[PBEsol (partly with r²SCAN force constants) + T-matrix and Boltzmann transport] ZnInGaO4 (R3m), Fe on In's site, ordered model, neutral, 5 unpaired electrons, 1e20 defects/cm³, averaged over directions (remark: the same calculation in r2SCAN missed its lab check; leaves out scattering by the defect's spin or reorientation; the real, disordered material conducts heat much less well): lattice thermal conductivity (LTC) at T = 200 K = 37.5 W/m·K, lattice thermal conductivity (LTC) at T = 400 K = 15.6 W/m·K, lattice thermal conductivity (LTC) at T = 600 K = 9.75 W/m·K
[rev-vdW-DF2] IrH(PF3)4 adsorbed on the Ir(111) surface (remark: some starts fell apart, so it may be short-lived): longest intra-adsorbate Ir-P bond length = 2.25 Å, longest intra-adsorbate F-P bond length = 1.58 Å, adsorbate Ir–H bond length = 1.66 Å
[r²SCAN-D4/SMD//B3LYP-D4] the aqueous cleavage of the Ge-Ge bond of Ge(GeH3)2(OH)-GeH3 (a cluster model of germanium) by F⁻, 3 further explicit waters, etchant at 1 mol/L, direct path with no adduct (remark: this method missed its lab check; ωB97M-V's barriers for Ge and SiGe are far above those from measured etch rates): Gibbs energy of activation at 25 °C taken as the largest increase from the reactants or any preceding minimum = 113.9 kJ/mol, log10 of the Eyring rate constant per bond (s⁻¹) at 25 °C and 1 M etchant = -7.2
[RPBE//r²SCAN+rVV10] clean Cu(111), etch step CH3Cl(g) → CH3 (on 3 Cu) + Cl (on 3 Cu) (CH3Cl breaking its C-Cl bond), 0.88 nm² slab cell (remark: not checked against measurements): E(TS) − E(adsorbed state) = 0.83 eV, apparent activation barrier relative to the separated reactants = 1.09 eV, E_b,rev = 1.29 eV, overall activation energy, taken as the largest climb from any state to a later one = 1.09 eV
[r²SCAN+rVV10] w-AlN:Gd with Gd at 33.3% of cation sites, (0001) film, equibiaxial strain +2%, one SQS realization, cell contents Al32Gd16N48 (remark: not checked against measurements): unit-cell parameter a = 3.417 Å, unit-cell edge c = 5.134 Å
[r²SCAN+rVV10] Cu2O(100) with 5.6 bridging OH/nm² (model of native copper oxide), reaction O-H* + Ru(tmm)(CO)3 → O-Ru(CO)3(tmm·H)* (Ru(tmm)(CO)3 = tricarbonyl(trimethylenemethane)ruthenium) at a full inhibitor layer of 3-hexyne (bound by hexyne + H* → C6H11*; 2.8 per nm²), in-plane cell area 1.43 nm²: length of the reacting H–C bond in the transition-state structure = 1.39 Å, length of the reacting Ru–O bond in the transition-state structure = 2.23 Å, length of the reacting O–H bond in the transition-state structure = 1.18 Å, length of the reacting Ru–C bond in the transition-state structure = 3.25 Å
[r2SCAN] cubic Mo (Im-3m), freestanding nanowire (growth direction [100], diameter 0.44 nm), 3 atoms per period (remark: partly reconstructed from the ideal cut; magnetic here, unlike the bulk, perhaps spuriously): mean relative bond-length change Δd/d_0 on relaxing the ideal bulk-truncated structure = -6.1 %, maximum wire width measured from nucleus to nucleus = 2.1 Å
[r2SCAN] GaN (P63mc), interstitial Cu at the threading edge (a-type) dislocation, Burgers vector 1/3⟨11-20⟩, line along [0001], glide plane (1-100), core structure: 5/7 ring, one defect per 10.4 Å of line (remark: not checked against measurements): (0/-1) transition level above the bulk valence band maximum for the defect at the dislocation core = 1.62 eV
[PBEsol on HSE06 geometries] quartz (SiO2) (P3221), C-H pair (C_O–H_i), charge 0, spin 1/2, about C1 symmetry, nucleus: O with 2 Si at 1.61 to 1.62 Å, 2.85 Å from the atom with the most spin: a_iso(¹⁷O) = -1.65 MHz, axial component of the ¹⁷O hyperfine tensor, (A∥ − A_iso)/2 = -4.24 MHz, nuclear quadrupole coupling constant of ¹⁷O = -4.89 MHz, net spin within the atom's Voronoi cell = 0.025 electrons
[PBE0-D3(BJ)//ωB97X-D3(BJ)] bimolecular gas-phase abstraction step OH + SiH3N(CH3)2 → H2O + SiH3N(CH2)(CH3): enthalpy of reaction at 298 K = -109.2 kJ/mol
[BEEF-vdW on rescaled rev-vdW-DF2 geometries] O in place of one Si atom 2.1 Å below the Ru/Si-terminated CsCl-type RuSi(110) surface, O relaxes off the site (remark: the same calculation in rev-vdW-DF2 missed its lab check on pure metals; metastable, as the impurity lies over 1 eV lower away from the site): ΔE for host + H2O(g) → host with O replacing one Si + H2(g) + Si(s) = 4.29 eV, solute segregation energy (zero at the corresponding site 4.2 Å deep, negative where this site is more stable) = 0.67 eV
[HSE06] half-Heusler PtMgSb (F-43m), r2SCAN-relaxed structure: Sharvin conductance per unit area through the (001) plane = 0.654 ×10¹⁵ S/m², Sharvin conductance per unit area through the (110) plane = 0.638 ×10¹⁵ S/m², Sharvin conductance per unit area through the (111) plane = 0.670 ×10¹⁵ S/m²
[PBEsol] cubic W (Im-3m), [001]-oriented step edge on the (110) face, unreconstructed, monatomic step, from vicinal (210), terrace width 6.7 Å (remark: the same calculation in r2SCAN+rVV10 missed its lab check): step energy per repeat unit along the edge = 954 meV, formation energy per unit length of step edge = 302.1 meV/Å
[LC-ωPBE-D3(BJ)/SMD//B3LYP-D4] Si-H bond breaking by aqueous OH⁻ etchant on silicon (Si(SiH3)(OH)2-H cluster model), associative attack at 1 molar etchant, with 3 more water molecules included explicitly (remark: this method missed its lab check; the change with temperature is unreliable): log10 of the Eyring rate constant per bond (s⁻¹) at 80 °C and 1 M etchant = 5.0
[r2SCAN] tetragonal WSi2 (I4/mmm), free-standing (110) slab, 1.82 nm thick,, 8 monolayers, 300 K, transport along [1-10] (remark: not checked against measurements): ballistic conductance divided by width (G_b/W) = 7.68 G₀/nm, ballistic conductance per unit area = 0.327 ×10¹⁵ S/m², ratio of ballistic conductance per cross-sectional area to that of the bulk = 2.50, ratio of electrical conductivity to that of the bulk for a common constant relaxation time = 1.16
[r2SCAN] SiC (P63mc), 4H polytype, in shear on (11-22) along [11-2-3], other stresses relaxed: min. Si-C distance at max. stress (neighbors defined at zero strain) = 1.8 Å, longest Si-C distance at maximum stress among pairs that are neighbours in the undeformed lattice = 2.18 Å
[LAK + defect scattering theory] cubic Ta (Im-3m), P at an interstitial site (P_i): Δρ_0/c in the dilute limit = 9.89 μΩ cm per at.%
[CCSD(T)//ωB97X-D3(BJ)] the gas-phase dissociative electron attachment e⁻ + C2F5 → CF3⁻ + CF2, parent molecule: pentafluoroethyl radical (remark: not checked against measurements): 0 K thermochemical threshold energy = 0.61 eV
[ωB97X-D3(BJ)] gaseous toluene: zero-point energy = 3.515 eV
[r²SCAN+rVV10] Sn_6/α-Al2O3(0001) (clean surface), putative global minimum, unreacted with the surface (remark: this method missed its lab check): binding energy per atom relative to isolated adatoms (positive = bound) = 1.20 eV, energy required to detach a single atom from the cluster onto the bare surface as an isolated adatom = 1.70 eV, binding energy per atom relative to free atoms (positive = bound) = 3.12 eV, binding energy relative to separate adsorbed clusters of 4 and 2 atoms (positive if bound) = 1.75 eV, binding energy relative to separate adsorbed clusters of 3 and 3 atoms (positive if bound) = 1.36 eV
[PBEsol (partly with r²SCAN force constants) + T-matrix and Boltzmann transport] zinc-blende GaSb, Sb-site P (P_Sb), 1 × 10²⁰ neutral defects per cubic centimeter (remark: the same calculation in r2SCAN missed its lab check; the host's gap nearly or wholly closes in this functional): lattice thermal conductivity at 300 K with defect scattering from the mass difference only = 23.6 W/m·K, κ_L (300 K, defect IFC perturbation only) = 25.8 W/m·K
[scalar-relativistic PBE0] isolated neutral Ba–W atom pair, lowest electronic state found, head-on collision, vs. center-of-mass energy (remark: not checked against measurements): r_min(E = 300 eV) = 1.012 Å, r_min(E = 1000 eV) = 0.758 Å, r_min(E = 3000 eV) = 0.559 Å
[r²SCAN on r²SCAN+rVV10 geometries] hydroxylated monoclinic HfO2 (-111) facet with 2.3 terminal OH and 2.3 μ-OH groups per nm², Cl atom (bonded to Mo, and to Hf of the surface; Cl-Mo 2.46 Å, Cl-surface Hf 2.72 Å) of intact adsorbed MoOCl4, surface coverage 0.76 nm⁻² (remark: partly dissociated, with a bond stretched by over 18%; a bond of the surface opens): ground-state q_Bader(Cl) = -0.57 e, Q_Bader of Cl (final state, incl. core-hole charge) = 0.04 e, Bader electrons gained by the adsorbate upon core-hole creation (overestimates the charge transfer) = 0.20
[ωB97M-V//ωB97X-D3(BJ)] gas-phase dissociative electron attachment e⁻ + WMe → W⁻ + CH3 (remark: not checked against measurements): 0 K thermochemical threshold energy = 1.65 eV